Simulation summary

With r²SCAN, we obtain for fergusonite NbYO4 in #15 (-2.25% equibiaxial strain in (010)) an elastic strain energy of 14.86 meV per atom and an avg. in-plane stress (+ = tension) of -8.519 GPa. Calculations on Mn2Fe4CoNi5 in Pmm2 (+1% uniaxial strain along [010], other dimensions held) with MEAM (force field) yield an elastic strain energy of 0.949 meV per atom and a uniaxial stress (tension positive) of 2.622 GPa. With SevenNet-l3i5 (machine-learned potential), we obtain for Ag2AsOF5 in #44 (+1% equibiaxial strain in (001)) an elastic strain energy of 0.724 meV per atom and an avg. in-plane stress (+ = tension) of 0.628 GPa. With PET-MAD-S 1.6 (machine-learned potential), we obtain for Y6N5F in #12 (+2% equibiaxial strain in (001)) an elastic strain energy of 11.83 meV per atom and an avg. in-plane stress (+ = tension) of 6.124 GPa. Calculations on epsilon-Ti2N (+1.5% shear deformation between [110] and [001]) with PET-OMat-S (machine-learned potential) yield an elastic strain energy of 1.173 meV per atom and a shear stress component of 1.996 GPa. Calculations on Cs2U2O7 in C2/m (+2.25% biaxial strain in the (001) plane, other dimensions held) with r²SCAN yield an elastic strain energy of 12.49 meV per atom and an avg. in-plane stress (+ = tension) of 4.234 GPa. Calculations on In3GaSb4 in I-42m (+1% uniaxial strain along [110]) with r²SCAN yield an elastic strain energy of 0.638 meV per atom and a uniaxial stress (tension positive) of 0.600 GPa. With GGA-PBEsol, we obtain for antiperovskite Li3SeH (+1% equibiaxial strain in (111)) an elastic strain energy of 0.564 meV per atom and an avg. in-plane stress (+ = tension) of 1.032 GPa.